Computed values

* monoclinic As3Sb (space group Pm), under uniaxial strain of -1.6% in the [001] direction: RPBE+D3 computed band gap 0.00 eV
* trigonal MgN2Si (space group P3m1): HSE03 computed band gap 2.71 eV; vs experiment: MgN2Si (Pna21): band gap = 5.6 eV (X-ray emission and absorption)